Computed values

| formula | system | method | remark | O 1s binding energy shift with respect to the same atom without the defect [eV] | O 1s chemical shift due to initial-state effects, relative to the same atom in the defect-free system [eV] | O 1s ΔBE, final-state part (with defect minus without, same atom) [eV] |
|---|---|---|---|---|---|---|
| a-SiO₂/a-InGaZnO₄ stack (model 2) | O atom (bonded to 2 Ga at 1.88 to 1.89 Å, 1 Zn at 2.04 Å and 1 In at 2.21 Å; 2.6 Å from the defect's centre; 2.2 Å into the amorphous InGaZnO4 from the interface) at an O vacancy with added F (charge +1; 4.0 Å into the amorphous InGaZnO4 from the interface) in a stack | PBEsol ΔSCF on HSE06 geometries | atoms' shifts narrowly missed their lab check; one small model of the interface; includes a wider rearrangement of the stack; atoms move off their sites | 0.97 | 0.94 | 0.03 |